DFT results

Within RPBE//r²SCAN+rVV10, the ligand transfer F* + HI → I* + HF, which hands I to a top Al atom (originally bonded to 2 O and 2 F) on fluorinated α-Al2O3(0001), with 10.2 F per nm² (1.37 nm² cell) (remark: r2SCAN+rVV10 missed its lab check on barriers; a lower path may exist; a more strongly bound state lies off this path; the starting site has a lower form) is found to have a largest cumulative energy rise from any state to a later one on the reaction and desorption pathway of 0.71 eV.
F migration at Ru(10-10) (toward the bulk) (F areal density 1.4 nm⁻², from the energetically preferred site in the top 2.15 Å to that 2.15–4.3 Å below the surface) was studied in BEEF-vdW on rescaled rev-vdW-DF2 geometries (remark: not checked against measurements; a host atom moved far off its site), where its overall classical barrier height (ZPE excluded) equals 2.38 eV.
The reaction N-H* + HfCl4 → N-HfCl3* + HCl (first ligand exchange) on Si(100)-(2×1), with one NH2 and one H on each dimer, and every NH2 on the same side of the row (1.18 nm² cell) was studied in rev-vdW-DF2//r²SCAN+rVV10 (remark: r2SCAN+rVV10 missed its lab check on barriers; a higher saddle may lie on the way; the path ends above the lowest product, and the step's own rise may be far lower), where its max(Ej − Ei) over all states i and later states j of the reaction path, including the desorbed state equals 2.06 eV.
The etch step (*N)2(*NH)SiH + HF(g) + HF(g) → (*N)(*NH)SiHF + *NH + HF(g) (HF breaking the Si-N back bond (to *N), with a second HF as the proton's relay) on β-Si3N4(0001) with 6.0 Si-H and 6.0 NH per nm² (1.50 nm² cell) was studied in HSE06-D3(BJ)//r²SCAN+rVV10 (remark: r2SCAN+rVV10 missed its lab check on barriers; a better way to the gas may need less), where its max(E_later − E_earlier) over all pairs of states on the reaction pathway, desorption included equals 1.00 eV.